First-principles data

We ran PBE on InGaAl2P4 (Pm) and found that its mean distance d_avg of the 4 nearest atoms from the P site is 2.433 Å.
We ran PET-OMat-S (machine-learned potential) on tetragonal LiZn₄PBi₂ (P4/mmm, #123) and found that its mean atomic volume is 28.2 A^3/atom.
We ran MS2 on trigonal GePbCSn (P3m1, #156) and found that its D(E) averaged from about 0.2 eV below to about 0.2 eV above E_F is 0.299 states/eV per atom.
When monoclinic Zr₃SiGe₂O₁₂ (P2, #3) is calculated with MACE-MPA-0 (machine-learned potential) (remark: without LO-TO splitting), the highest-frequency Γ mode without LO–TO splitting is 942 cm-1.
We ran SevenNet-0 (machine-learned potential) on tetragonal GaGeSbTe₄ (I-4m2, #119) and found that its formation enthalpy is -0.08 eV per atom.
When tetragonal SrTiO3 (I4/mcm) (+0.75% biaxial strain in the (001) plane) is calculated with rigid-ion Morse (force field) (remark: doubtful), the strain energy is 1.079 meV atom⁻¹ and the ⟨σ_∥⟩ (tension positive) is 1.872 GPa.
When 4H-zinc sulfide (P6₃mc, #186) is calculated with PET-OMat-S (machine-learned potential), the energy difference ΔE with respect to the P3m1 phase is 0.67 meV atom⁻¹.
When rhombohedral AlBiS₃ (R3c, #161) (P = 1 GPa) is calculated with PBEsol, the mean atomic volume is 20.6 A^3/atom.
When RbAgCl2 (P4/mmm) is calculated with PBEsol, the crystallographic density D_x is 4.057 g/cm3, the nearest-neighbor distance averaged over all atoms is 2.986 Å, the length of lattice vector a is 4.256 Å, the unit-cell parameter c is 5.971 Å and the mean distance d_avg of the 6 nearest atoms from the Rb site is 3.001 Å.
When rhombohedral Ni₇La₂ is calculated with PBEsol, the D(E) averaged from about 0.4 eV below to about 0.4 eV above E_F is 0.917 states/eV per atom.
When NbMoCN (P3m1) is calculated with LDA, the D(E) averaged from about 0.2 eV below to about 0.2 eV above E_F is 0.391 states/eV per atom and the average electron speed at the Fermi level is 3.300 10⁵ m/s.
When Sr2ZrSnO6 (I4/m) is calculated with PBEsol (remark: doubtful), the direction-averaged hole mass m_h (harmonic mean) is 2.318 m_0.